Formula & Symmetry & Case & Functional & Computed band gap [eV] \\
\hline
MgCd$_{2}$ZnTe$_{4}$ & #82 & (001) in-plane biaxial strain of -1% & PBE & 1.1 \\
PbSnPAs & #160 & - & LDA & 0.0 \\
Ta2MoHg & Fm-3m & at 8 GPa & PBEsol & 0.0 \\
Ru$_{2}$IrCuAl$_{4}$ & #47 & (100) in-plane biaxial strain of +2.25% & WC & 0.0 \\